Computed values

According to HSE06-D3(BJ)//r2SCAN+rVV10, the etch step (*N)2SiF2 + HF(g) → (*N)SiF3 + *NH (HF breaking the Si-N back bond, with a neighbouring group of the surface as the proton's relay; once the site has reacted with 1 HF) on amorphous Si3N4 with 4.3 NH2 and 4.3 NH per nm² (at the Si that starts bonded to F at 1.59, F at 1.60, N at 1.72 and N at 1.73 Å, whose 1.73 Å bond breaks, 1.16 nm² cell) (remark: not checked against measurements; its edge-sharing tetrahedra may be unusually reactive; one patch of a glass that a learned potential made; one site of one small amorphous model; the surface is metastable, as it has a lower form) has an E(product) − E(separated reactants) of -1.24 eV.
According to r²SCAN, an O atom (bonded to 2 Ga and 2 Zn; to 1 Ga and 2 Zn without the defect; 2.94 Å from the defect) at interstitial H (charge -1; as a hydroxyl; nearest metals Ga at 2.4 Å, Ga at 2.5 Å, Zn at 2.8 Å, Ga at 2.8 Å and Zn at 3.3 Å) in a-Ga-Zn-O (cation ratio Ga:Zn = 1:2) (remark: such values missed their lab check; a learned potential made the glass; it may ionize in a larger cell; metals trap two of the electrons, and in HSE06 such forms are almost never as stable as charge +1; includes a lasting rearrangement of the glass; the sign means little, as η is near 1) has a nuclear quadrupole coupling constant C_Q of ¹⁷O of -3.49 MHz and a quadrupolar asymmetry parameter η$_{Q}$ of 0.97.